Calculated properties

DFT (r2SCAN) run on Sr2Mn2OSe2F2 (I4/mmm) (remark: without LO-TO splitting) finished: maximum zone-center phonon frequency (no LO-TO splitting) = 432 1/cm